Relaxed structures from a DFT study of an N dangling bond (backed by two Si) near the interface of Si3N4 on the polar faces of GaN

They can include metastable forms and reference structures, such as a clean host or a free molecule. Learned potentials proposed many of the starting structures, and made any amorphous part.

A reaction's end (Ga75H23N146Si50), relaxed in HSE06:
294
Lattice="11.4786 0 0 -0.4415 11.4701 0 -0.2932 -0.2245 23.9293" pbc="T T T"
H 7.249 10.299 0.023
N 10.16 1.229 0.447
N 0.029 6.627 0.538
N 9.182 4.402 0.683
N 6.993 1.963 0.817
N 3.838 2.712 0.835
N 0.762 3.564 0.833
N 6.131 4.979 0.76
N 2.166 8.856 0.838
N 10.538 9.635 0.791
N 4.303 11.086 0.776
N 1.685 0.431 0.861
N 3.055 5.775 0.884
N 8.305 7.356 0.928
N 5.264 8.077 0.9
N 7.418 10.401 1.012
Ga 8.739 2.498 1.253
Ga 9.231 10.971 1.321
Ga 6.528 0.268 1.449
Ga 0.403 1.68 1.361
Ga 5.69 3.172 1.408
Ga 10.951 4.873 1.413
Ga 4.753 6.259 1.416
Ga 1.779 7.028 1.366
Ga 10.135 7.838 1.351
Ga 0.84 10.182 1.395
Ga 3.376 0.901 1.454
Ga 2.582 4.081 1.465
Ga 7.845 5.56 1.455
Ga 3.916 9.337 1.495
Ga 6.999 8.613 1.561
N 0.355 1.742 3.34
N 8.798 2.505 3.271
N 10.968 4.832 3.335
N 10.107 7.845 3.313
N 9.221 10.938 3.301
N 6.533 0.194 3.402
N 3.476 0.948 3.406
N 5.652 3.261 3.369
N 2.569 4 3.409
N 7.875 5.549 3.377
N 4.816 6.316 3.386
N 1.691 7.09 3.354
N 3.909 9.364 3.414
N 0.815 10.123 3.368
N 7.003 8.611 3.465
Ga 1.683 0.452 3.986
Ga 10.092 1.237 3.993
Ga 7.012 1.996 3.954
Ga 3.901 2.734 4.03
Ga 0.802 3.51 3.999
Ga 9.212 4.268 3.98
Ga 6.103 5.029 4.02
Ga 3.024 5.805 3.979
Ga -0.052 6.6 4.017
Ga 8.352 7.333 4.016
Ga 2.122 8.861 4.023
Ga 10.531 9.646 3.977
Ga 7.456 10.427 4.006
Ga 5.229 8.082 4.057
Ga 4.344 11.157 4.058
N 7.007 1.988 5.927
N 9.217 4.276 5.932
N 3.022 5.805 5.948
N 10.531 9.646 5.937
N 1.689 0.458 5.963
N 10.094 1.224 5.957
N 3.902 2.743 5.982
N 0.81 3.511 5.956
N 6.117 5.032 5.962
N -0.065 6.582 5.964
N 8.345 7.344 5.957
N 5.228 8.095 5.991
N 2.131 8.875 5.972
N 7.455 10.414 5.957
N 4.343 11.16 6.003
Ga 6.563 0.21 6.595
Ga 3.446 0.967 6.624
Ga 0.381 1.732 6.624
Ga 8.762 2.494 6.581
Ga 5.675 3.244 6.591
Ga 2.577 4.025 6.602
Ga 10.98 4.788 6.593
Ga 7.886 5.553 6.563
Ga 4.785 6.299 6.598
Ga 1.713 7.085 6.594
Ga 10.104 7.877 6.602
Ga 7.006 8.624 6.574
Ga 3.896 9.37 6.61
Ga 0.81 10.152 6.622
Ga 9.218 10.91 6.605
N 8.756 2.5 8.532
N 5.668 3.238 8.544
N 10.995 4.79 8.546
N 7.883 5.567 8.499
N 4.79 6.29 8.545
N 1.718 7.091 8.536
N 6.999 8.626 8.517
N 6.554 0.195 8.557
N 3.448 0.969 8.586
N 0.391 1.728 8.6
N 2.577 4.021 8.564
N 10.112 7.905 8.552
N 3.894 9.355 8.55
N 0.82 10.152 8.596
N 9.219 10.906 8.562
Ga 9.206 4.301 9.127
Ga -0.052 6.601 9.141
Ga 8.337 7.355 9.121
Ga 5.239 8.082 9.14
Ga 10.081 1.227 9.182
Ga 6.994 1.98 9.19
Ga 3.901 2.758 9.217
Ga 0.833 3.514 9.248
Ga 6.132 5.02 9.155
Ga 3.016 5.805 9.198
Ga 2.137 8.861 9.223
Ga 7.45 10.395 9.181
Ga 4.327 11.138 9.164
Ga 1.707 0.444 9.288
Ga 10.548 9.68 9.285
N 8.349 7.378 11.035
N 10.05 1.24 11.112
N 9.2 4.34 11.051
N 6.147 4.988 11.102
N 3.01 5.814 11.143
N -0.057 6.635 11.061
N 5.253 8.049 11.076
N 7.444 10.387 11.145
N 4.293 11.084 11.103
N 6.99 1.959 11.157
N 3.901 2.769 11.185
N 2.151 8.837 11.181
N 1.733 0.432 11.288
N 0.828 3.524 11.252
N 10.56 9.746 11.319
Ga 6.497 0.143 11.711
Ga 8.773 2.564 11.695
Ga 10.959 4.869 11.657
Ga 7.875 5.625 11.715
Ga 4.807 6.255 11.707
Ga 10.093 7.899 11.736
Ga 7.005 8.587 11.707
Ga 3.528 0.966 11.802
Ga 0.329 1.705 11.85
Ga 5.682 3.229 11.793
Ga 1.675 7.057 11.82
Ga 3.938 9.276 11.753
Ga 2.603 4.077 11.926
Ga 9.13 11.004 11.869
Ga 0.931 10.101 12.015
H 4.092 1.137 13.441
H 0.017 1.457 13.372
H 2.364 2.228 13.436
N 6.125 -0.085 13.529
N 8.945 2.952 13.545
N 10.796 5.199 13.589
N 8.088 5.774 13.628
N 5.033 6.103 13.598
N 9.995 7.816 13.632
N 6.988 8.278 13.596
H 1.942 1.664 13.692
N 1.393 7.138 13.741
N 4.056 8.675 13.743
N 2.952 4.331 13.807
N 9.029 -0.008 13.933
N 5.582 3.152 13.853
H -0.019 4.535 14.012
N 1.567 9.819 13.967
H 6.546 3.382 14.109
Si 9.152 4.57 14.077
H 4.269 9.61 14.12
Si 8.4 7.412 14.152
Si 5.499 7.609 14.194
Si -0.223 6.834 14.268
Si 4.564 4.654 14.354
Si 5.519 1.272 14.485
H 0.42 2.655 14.462
Si 2.384 8.336 14.484
H 9.329 10.975 14.481
Si 6.961 11.165 14.62
Si 8.812 1.712 14.703
N 7.22 1.36 15.23
N 0.547 3.393 15.154
Si 2.173 3.914 15.268
Si 0.882 10.577 15.269
N 1.503 0.783 15.53
N 9.2 4.322 15.742
N 10.66 10.627 15.69
N 3.353 2.721 15.828
N 4.635 0.426 15.886
N 10.082 1.83 15.908
N 5.691 7.641 15.905
N 8.465 7.847 15.86
N 6.593 10.166 15.934
N -0.394 6.779 16.017
N 4.697 4.816 16.087
Si 10.604 3.452 16.171
N 2.804 8.035 16.171
Si -0.125 0.789 16.285
Si 3.017 1.16 16.285
H 9.039 5.107 16.356
N 1.944 5.245 16.41
Si 7.035 8.58 16.441
Si 9.801 7.573 16.901
Si 4.375 7.919 16.901
N 1.28 10.011 16.904
Si 5.265 10.855 16.908
H 6.378 2.006 17.03
Si 4.523 3.318 16.964
Si 3.444 5.379 17.205
Si 0.485 5.741 17.157
Si -0.37 10.187 17.311
N 4.245 9.565 17.529
N 11.06 4.203 17.612
Si 2.511 9.153 17.601
N 5.669 2.321 17.698
H 6.807 6.044 17.845
N 2.587 1.343 17.929
N 10.296 8.902 17.946
N -0.155 0.305 18.007
N 9.397 6.423 18.093
N 4.061 6.686 18.1
N 6.841 0.108 18.17
N 3.498 3.982 18.193
N 7.083 8.756 18.156
H 2.034 0.605 18.337
N 0.598 6.737 18.589
H 8.734 2.135 18.682
Si 7.926 5.985 18.799
Si 2.672 2.717 18.939
Si 7.362 10.351 18.876
Si 5.898 1.265 19.141
N 9.645 2.2 19.125
Si 10.058 3.881 19.051
N 8.353 4.419 19.339
N 2.108 8.835 19.335
Si 10.358 0.676 19.425
Si 10.564 6.504 19.378
N 8.971 10.663 19.503
Si 10.102 9.288 19.643
Si 6.499 8.115 19.719
Si 4.274 6.269 19.822
Si 1.6 7.255 19.936
N 4.975 -0.076 19.952
N 1.298 3.021 19.965
N 3.81 2.284 20.124
N 10.928 4.968 20.076
N 5.423 4.895 20.175
N 6.392 2.473 20.35
N 2.561 5.849 20.266
N 7.494 6.85 20.251
N 9.892 7.764 20.323
N 4.892 7.916 20.269
N 6.635 9.745 20.316
Si 7.107 4.036 20.434
N 2.137 0.31 20.505
Si 1.123 4.648 20.61
N -0.029 9.881 20.588
Si 1.717 10.053 20.575
Si 3.771 0.721 20.799
Si 4.893 3.355 20.753
Si 4.781 9.733 20.798
N 10.989 0.926 21.14
Si 1.13 1.593 21.052
H -0.384 10.694 21.103
N 0.694 7.352 21.548
Si 8.687 7.362 21.471
H 0.149 8.212 21.497
N 3.139 9.88 21.667
Si 7.26 10.083 21.913
N 8.37 0.269 22.156
N 7.362 4.289 22.172
N 0.771 4.821 22.32
N 8.194 8.732 22.322
N 4.518 3.622 22.412
N 9.541 6.016 22.362
N 5.529 10.14 22.399
H 7.568 0.811 22.494
N 4.072 0.929 22.475
Si 9.807 1.249 22.506
N 1.674 2.295 22.536
N 10.12 3.023 22.526
H 5.49 6.108 22.56
Si -0.171 6.226 22.641
Si 8.967 4.386 22.836
Si 5.785 4.711 22.937
Si 3.426 2.397 23.043
Si 0.378 3.344 23.041
Si 4.052 10.82 22.954
H 1.928 8.634 23.748
H 10.177 9.395 23.702
H 7.962 7.292 23.849
H 5.011 7.907 23.812
